DFT results

rev-vdW-DF2 gives Ag at the Pt position (Ag_Pt) in Pt3TeSe5 in #157 (1 in 9) a substitution energy of 1.2 eV. GGA-PBE gives In at the Sn position (In_Sn) (site 1 of 2) in ordered Mg0.5Zn0.5Sn2O5 in #38 (1 in 12) (remark: doubtful) a substitution energy of 1.9 eV. DFT-LDA predicts that Bi at the Hf position (Bi_Hf) in HfSnS4 in #164 (1 in 4) (remark: doubtful: it includes the strain energy of another functional's geometry) has a substitution energy of 5.2 eV. DFT-LDA predicts that Bi at the Si position (Bi_Si) in zincblende Si0.5Ge0.5 in #216 (1 in 16) has a substitution energy of 1.4 eV. GGA-PBEsol gives Cu substituting for Ag (next to 12 Ag) in Ag3Al4 in I4/mmm (1 in 15) a substitution energy of 0.4 eV. GGA-PBEsol gives Al at the Si position (Al_Si) (site 5 of 5) in SnSi5C6 in #156 (1 in 15) (remark: doubtful: it includes the strain energy of another functional's geometry) a substitution energy of 1.0 eV. DFT-LDA predicts that Hg at the Al position (Hg_Al) in ordered In0.5Al0.5P0.5As0.5 in #25 (1 in 8) (remark: doubtful: it includes the strain energy of another functional's geometry) has a substitution energy of 1.9 eV. SevenNet-0 (machine-learned potential) gives Zn at the Cd position (Zn_Cd) in CdS in #164 (1 in 18) a substitution energy of 0.2 eV. GGA-PBEsol predicts that S substituting for C in HfZrCN in R3m (1 in 7) (remark: doubtful: it includes the strain energy of another functional's geometry) has a substitution energy of 0.1 eV. SevenNet-l3i5 (machine-learned potential) gives Al at the Sn position (Al_Sn) in ordered Ge1.5Sn1.5N4 in #166 (1 in 6) a substitution energy of -3.0 eV. r²SCAN gives Sb at the Ge position (Sb_Ge) (site 1 of 2) in ordered Sn0.25Ge0.5Si0.25O2 in #44 (1 in 6) a substitution energy of 2.6 eV. WC gives Ni at the Co position (Ni_Co) in fluorite-type CoSi2 in #225 (1 in 8) (remark: doubtful: it includes the strain energy of another functional's geometry) a substitution energy of 0.0 eV.